First-principles data

| crystal | case | theory | remark | result |
|---|---|---|---|---|
| Mo(110), with half a layer of O in threefold hollows (2×1) | C atom (in C3H7O; bonded to 3 H and C; one of 2 alike) of reacted Ti(OiPr)4 (split into C9H21O3Ti (on Mo and O) and C3H7O (on Mo)), coverage 0.55 per nm² | r2SCAN on r2SCAN+rVV10 geometries | other products may be lower | Bader charge of C (ground state) -0.04 e; Bader charge of C (with the core hole, counting its charge) -1.13 e; adsorbate's gain of Bader electrons with the core hole (which overstates the charge transfer) 0.35 |
| hydroxylated hexagonal La2O3(0001) (10.0 OH/nm²) | C atom (bonded to O and 2 C, and to O of the surface) of intact adsorbed acetylacetone (enol), at a coverage of 0.83/nm² | r2SCAN on r2SCAN+rVV10 geometries | one of several forms of this termination; the surface is metastable, as it has a lower form; at best metastable, as a reacted form is lower; a bond of the surface opens | Bader charge of C (ground state) 1.07 e |
| clean (100) surface of TiN | C atom (in C6H14N; bonded to 3 H and C; one of 4 alike) of the adsorbed product of the step SiH3* → SiH2* + H* (earlier: SiH3(NiPr2) dissociates at its bond to NiPr2), at a coverage of 0.86/nm² | r2SCAN on r2SCAN+rVV10 geometries | the product may have lower forms; the hole is probably overscreened in this small cell | Bader charge of C (with the core hole, counting its charge) -1.08 e; adsorbate's gain of Bader electrons with the core hole (which overstates the charge transfer) 0.47 |
| O-precovered Ru(0001) (0.25 ML, hcp sites, 2×2) | C atom (bonded to O and Cr, and to 3 Ru of the surface; one of 3 alike) of intact adsorbed Cr(CO)6, at a coverage of 0.99/nm² | r2SCAN on r2SCAN+rVV10 geometries | at best metastable, as a reacted form is lower | Bader charge of C (ground state) 0.42 e; Bader charge of C (with the core hole, counting its charge) -0.26 e; adsorbate's gain of Bader electrons with the core hole (which overstates the charge transfer) 1.08 |
| 4H-carborundum | As_{Si}-V_{Si} complex, 4H, Q = -3, Si–C bonds of 1.88–1.89 Å (4 bonds) at one Si site and 1.89–1.90 Å (4 bonds) at the other | r2SCAN meta-GGA | - | Bader charge of C (one atom 1.2 Å from the defect's centre) -2.07 e; Bader charge of C (one atom 2.2 Å from the defect's centre) -2.27 e; Bader charge of C (mean over 2 atoms 2.6 Å from the defect's centre) -2.65 e; Bader charge of Si (mean over 2 atoms 2.6 Å from the defect's centre) 2.76 e; Bader charge of Si (mean over 2 atoms 2.7 Å from the defect's centre) 2.73 e; Bader charge of C (mean over 2 atoms 3.1 Å from the defect's centre) -2.31 e |
| α-cristobalite SiO2(101) surface with 4.9 OCH3 groups per nm² | C atom (in CO; bonded to O, and to O and C of the surface) of reacted CO (turned into C2H3O (with CH3 from the slab, on O)), at a coverage of 0.61/nm² | r2SCAN on r2SCAN+rVV10 geometries | other products may be lower | Bader charge of C (ground state) 1.60 e |